First-principles data

clean (110) surface of RuAl, surface Ru atom (bonded to 6 Al and 4 Ru, and to Ru of the adsorbate; 0.1 Å above the adsorbate-free surface's top heavy atom; Ru-Al 2.56 to 2.66 Å, Ru-Ru 2.97 to 3.07 Å, Ru-adsorbate Ru 2.35 Å) beside intact adsorbed (benzene)(1,3-cyclohexadiene)ruthenium, 1.00 nm⁻² coverage
functional: r2SCAN on r2SCAN+rVV10 geometries
remark: partly dissociated, with a bond stretched by over 18%; at best metastable, as a reacted form is lower
Bader atomic charge q(Ru) in the electronic ground state: -1.53 e
Bader atomic charge q(Ru) in the core-hole final state, hole charge counted: -1.46 e